r2SCAN+rVV10 gives bis(cyclopentadienyl)ruthenium adsorbed on amorphous Si2N2O with 1.7 NH2, 3.4 OH and 3.4 NH per nm² (1.18 nm² cell) (remark: not checked against measurements; one patch of a glass that a learned potential made; the slab has a lower form) a ΔE_ads for the molecularly adsorbed state (negative = stable) of -0.81 eV.